First-principles data

Task: estimate the r2SCAN result for MgGaGe (space group P-62m).
Answer: formation enthalpy -0.03 eV per atom

Q: What does r2SCAN give for MgCdSi<sub>2</sub>Se<sub>6</sub> (space group C2)?
A: The formation enthalpy is -0.74 eV per atom.

Task: estimate the HSE06 result for CsCdP (space group P63/mmc).
Answer: formation enthalpy -0.38 eV per atom

Task: estimate the r2SCAN+rVV10 result for CsLuZnTe<sub>3</sub> (space group Cmcm).
Answer: formation enthalpy -1.26 eV per atom

Task: estimate the r2SCAN result for CaGa2Al2 (space group I4/mmm).
Answer: formation enthalpy -0.41 eV per atom

Q: What does r2SCAN give for Th<sub>3</sub>Pt<sub>3</sub>Sb<sub>4</sub> (space group I-43d)?
A: The formation enthalpy is -1.27 eV per atom.

Task: estimate the r2SCAN result for Hg<sub>2</sub>Nb<sub>2</sub>O<sub>7</sub> pyrochlore.
Answer: formation enthalpy -2.00 eV per atom

Task: estimate the HSE06 result for CaTiN<sub>2</sub> (space group Pmmn).
Answer: formation enthalpy -1.50 eV per atom